First-principles data

* Co-Ag-Al compound Co2AgAl (P3m1), uniaxially strained by +2% along [1-100]: DFT (PBEsol) (remark: without LO-TO splitting) top zone-centre optical mode 326 cm^-1
* Ti-Co-Ni-Al compound Ti2Co3NiAl6 (I4mm): DFT (PBEsol) (remark: without LO-TO splitting) top zone-centre optical mode 385 cm^-1
* NaDyS2 (R-3m), -2% biaxial strain in the (11-20) plane: DFT (PBEsol) (remark: without LO-TO splitting) top zone-centre optical mode 272 cm^-1
* Mg-Y-In compound MgY2In (Fm-3m): DFT (PBEsol) (remark: without LO-TO splitting) top zone-centre optical mode 223 cm^-1
* Se4 Sn2 Te2 V1 (C2/m): r2SCAN+rVV10 (remark: not the ground state; without LO-TO splitting) top zone-centre optical mode 225 cm^-1
* ordered K2Se0.5Te0.5 (R-3m): DFT (PBEsol) (remark: without LO-TO splitting) top zone-centre optical mode 126 cm^-1
* chromium gallium sulfide CrGa2S4 (P-3m1), -1.5% (0001) biaxial strain: r2SCAN+rVV10 (remark: without LO-TO splitting) top zone-centre optical mode 382 cm^-1
* ordered Cd0.25Hg0.75S0.25Te0.75 (Amm2), +1.6% (001) biaxial strain: DFT (r2SCAN) (remark: without LO-TO splitting) top zone-centre optical mode 210 cm^-1
* S1 Se7 Sn3 Zr1 (P3m1): r2SCAN+D3(BJ) (remark: without LO-TO splitting) top zone-centre optical mode 318 cm^-1
* Al2NP (P3m1): PET-OMAD-S (machine-learned potential) (remark: without LO-TO splitting) top zone-centre optical mode 714 cm^-1
* vanadium silver carbide V2Ag2C (R-3m): hybrid DFT (HSE06) (remark: without LO-TO splitting) top zone-centre optical mode 731 cm^-1
* hafnium nickel silicide HfNi2Si2 (I4/mmm): hybrid DFT (HSE06) (remark: without LO-TO splitting) top zone-centre optical mode 501 cm^-1
* lanthanum rhodium indium boride LaRh2In2B (P4/mmm), in the LaCo2In2B lattice: DFT (PBEsol) (remark: without LO-TO splitting) top zone-centre optical mode 586 cm^-1
* trigonal GeSb4Te7, uniaxially strained by +1.6% along [1-100]: DFT (LDA) (remark: without LO-TO splitting) top zone-centre optical mode 169 cm^-1
* cesium sodium calcium fluoride Cs2NaCaF6 (Fm-3m), at 6 GPa: DFT (r2SCAN) (remark: without LO-TO splitting) top zone-centre optical mode 452 cm^-1
* ordered Zn0.6Mg0.4S0.2Te0.8 (R3m): hybrid DFT (HSE06) (remark: without LO-TO splitting) top zone-centre optical mode 369 cm^-1
* Ca4 Se5 Sr2 Te1 (C2): DFT (r2SCAN) (remark: without LO-TO splitting) top zone-centre optical mode 228 cm^-1
* ordered TiS0.5SeTe0.5 (P3m1): HSE06+D3(BJ) (remark: without LO-TO splitting) top zone-centre optical mode 382 cm^-1
* Ba-Rh-Ga compound BaRh2Ga3 (P6/mmm): DFT (PBEsol) (remark: without LO-TO splitting) top zone-centre optical mode 219 cm^-1
* Ca-Pd-Sn compound CaPd2Sn (R-3m): PET-OMat-S (machine-learned potential) (remark: without LO-TO splitting) top zone-centre optical mode 213 cm^-1
* Ge3 Se1 Te2 (P3m1): hybrid DFT (HSE06) (remark: without LO-TO splitting) top zone-centre optical mode 196 cm^-1
* W-Ir-Al compound W6IrAl (Pm-3): PET-OMat-S (machine-learned potential) (remark: without LO-TO splitting) top zone-centre optical mode 335 cm^-1
* Ta-W-Au compound TaWAu8 (Cmmm): DFT (PBEsol) (remark: without LO-TO splitting) top zone-centre optical mode 172 cm^-1
* PoTeSe4 (P2/m), +3.6% shear strain between [100] and [010]: rVV10 (remark: without LO-TO splitting) top zone-centre optical mode 195 cm^-1